Computed values

## TlSbO2 (space group C2/c)
r2SCAN+rVV10 results
shear modulus: 17 GPa
Young's modulus: 42 GPa

## Mg2SnGeP4 (space group I-4)
r2SCANh results
net moment: 0.00 μB per atom